First-principles data

Calculations on tetragonal Sr$_2$MgAg$_3$Zn$_4$ (P$\bar{4}$m2) with r²SCAN yield a 4d-projected local density of states at the Fermi level per eV per strontium atom of 1.01, a 4d-projected local density of states at the Fermi level per eV per silver atom of 0.040 and a 3d-projected local density of states at the Fermi level per eV per zinc atom of 0.006.
Calculations on monoclinic Y$_2$Pd$_2$Ag$_3$ (C2/m) with r²SCAN yield a 4d-projected local density of states at the Fermi level per eV per yttrium atom of 0.65, a 4d-projected local density of states at the Fermi level per eV per palladium atom of 0.13 and a 4d-projected local density of states at the Fermi level per eV per silver atom of 0.033.
Calculations on Pd5ZnP (P4/mmm) with r²SCAN yield a 4d-projected local density of states at the Fermi level per eV per palladium atom of 0.21, a 3d-projected local density of states at the Fermi level per eV per zinc atom of 0.013 and a 3p-projected local density of states at the Fermi level per eV per phosphorus atom of 0.37.
Calculations on tetragonal Sr$_2$Ag$_4$Zn$_3$Sn (P$\bar{4}$m2) with r²SCAN yield a 4d-projected local density of states at the Fermi level per eV per strontium atom of 0.68, a 4d-projected local density of states at the Fermi level per eV per silver atom of 0.042, a 3d-projected local density of states at the Fermi level per eV per zinc atom of 0.006, a 5s-projected local density of states at the Fermi level per eV per tin atom of 0.032 and a 5p-projected local density of states at the Fermi level per eV per tin atom of 0.57.